Computed values

formula, space group, case, theory, remark, result, experiment
Bi2Sb2SeTe5, "Pm, No. 6", -, PBE+D3(BJ), -, cell length a 7.415 angstrom; lattice constant b 4.285 angstrom; c lattice constant 10.27 angstrom; density 7.218 g/cm³; average nearest-neighbor distance ⟨dNN⟩ 3.034 angstrom; interaxial angle β in the conventional cell 103.7 °, -
H4CdZnO4, "P2/m, No. 10", "substitutional aluminum on the zinc site, 1-in-4 replacement", r2SCAN+D3(BJ), -, cell length a 4.590 angstrom; lattice constant b 3.301 angstrom; c lattice constant 5.860 angstrom; average nearest-neighbor distance at the 6-coordinate dopant site 1.925 angstrom; ΔV/V (per-atom volumes) 0.736 %, -
SnSi2Ge3, "I-4m2, No. 119", -, PBEsol, without LO-TO splitting, top zone-centre optical mode 386 cm^-1, -
rhombohedral BaTiO3, -, -, PBE, -, cell length a 5.739 angstrom; c lattice constant 7.081 angstrom; density 5.750 g/cm³; average nearest-neighbor distance ⟨dNN⟩ 2.060 angstrom; average nearest-neighbor distance around Ba (CN = 12) 2.879 angstrom, "a = 5.656, c = 6.951 Å (rhombohedral, hexagonal axes); BaTiO3 (P4mm): density = 6.02 g/cm³ (300 K)"
Sr2ZrTiO6, I4/m, "(100) surface, 8.4 Å film", LDA+U, -, calculated energy gap 3.26 eV, -
TaVC, "P3m1, No. 156", "substitutional nitrogen on the carbon site, 1-in-9 replacement", r2SCAN, -, DOS within ~0.4 eV of EF 0.414 states/eV per atom, -
NiSi, -, "(001) film, about 11 Å thick, with Co for the outermost Ni", PBEsol, -, DOS within ~0.2 eV of EF 0.373 states/eV per atom, -
Ni8CO, "P4/mmm, No. 123", -, PBEsol, -, max. atomic spin moment ms 0.642 μ_B, -
zinc-blende InSb, F-43m, "(110) surface, 6.9 Å film", LDA, -, specific surface energy 0.55 J/m^2, -
YbBiSb, "Amm2, No. 38", -, PBE, -, volume per atom 28.8 Å³ per atom, -
LiCaGaAs2 (11-20) surface, "P3m1, No. 156", thickness t = 8.3 Å, LDA, -, valence band maximum below the vacuum level 4.30 eV, -
Si2CGe, P3m1, "(11-20) surface, 6.8 Å film", PBE, doubtful: it includes the strain energy of another functional's geometry, specific surface energy 0.29 J/m^2, -